amorphous Ga-Zn mixed oxide with a molar Ga-to-Zn ratio of 5:1, O atom (bonded to 3 Ga at 1.85 to 1.99 Å), pristine structure from quench run 5 by r²SCAN with semicore states (remark: such values missed their lab check; a learned potential made the glass) -> ¹⁷O NMR quadrupolar coupling parameter C_Q 6.34 MHz
amorphous Ga2O3 (a-Ga2O3), O atom (bonded to 3 Ga; 3.99 Å from the defect) at an O vacancy holding two H (charge +2; as one H on metal and a hydroxyl; the missing O was bonded to 3 Ga; nearest metals Ga at 1.8 Å, Ga at 1.9 Å, Ga at 2.3 Å, Ga at 3.0 Å and Ga at 3.7 Å) by LAK on r²SCAN geometries (remark: such values missed their lab check; a learned potential made the glass) -> ¹⁷O NMR quadrupolar coupling parameter C_Q 3.89 MHz
amorphous In-Ga-Zn oxide (In:Ga:Zn = 3:2:1), O atom (bonded to 2 In and 2 Ga; 2.34 Å from the defect) at an O vacancy holding one H (charge -1; as H on metal; the missing O was bonded to 1 In, 2 Ga and 1 Zn; nearest metals Ga at 1.8 Å, In at 1.9 Å, Ga at 2.3 Å, Zn at 2.3 Å and Ga at 3.5 Å) by LAK on r²SCAN geometries (remark: such values missed their lab check; a learned potential made the glass; metals trap two of the electrons, and in HSE06 such forms are almost never as stable as charge +1) -> ¹⁷O NMR quadrupolar coupling parameter C_Q -3.12 MHz
amorphous In-Ga-Zn oxide (In:Ga:Zn = 2:1:1), O atom (bonded to 3 In and 1 Ga; 2.48 Å from the defect) at interstitial H (charge -1; as H on metal; nearest metals In at 1.8 Å, Ga at 1.9 Å, Ga at 2.7 Å, Ga at 3.2 Å and In at 3.2 Å) by LAK on r²SCAN geometries (remark: such values missed their lab check; a learned potential made the glass; the structure isn't a minimum in HSE06; usually not the lowest form at this charge; includes a lasting rearrangement of the glass) -> ¹⁷O NMR quadrupolar coupling parameter C_Q 3.26 MHz